Computed values

Q: What does DFT-r2SCAN give for ScRe2O6 in P2_1/c, no. 14?
A: The V/N is 11.1 Å^3/atom.

Task: estimate the r²SCANh result for La12NbSb3O28 in C2/m, no. 12.
Answer: V/N 14.9 Å^3/atom

Task: estimate the r²SCAN+rVV10 result for Pr2LuBi3 in P-3m1, no. 164.
Answer: V/N 32.8 Å^3/atom

Task: estimate the DFT-r2SCAN result for MgPt5P in P4/mmm, no. 123.
Answer: V/N 15.2 Å^3/atom

Q: What does DFT-r2SCAN give for Cs4RuO4 in C2/m, no. 12?
A: The V/N is 24.6 Å^3/atom.

Q: What does r²SCAN+rVV10 give for TaVReS6 in P1?
A: The V/N is 17.9 Å^3/atom.

Q: What does r²SCAN0 give for Cs24Pr7CrO24 in Cm, no. 8?
A: The V/N is 27.7 Å^3/atom.

Q: What does r²SCAN+rVV10 give for ZnNiSi2O6 in C2/c, no. 15?
A: The V/N is 10.6 Å^3/atom.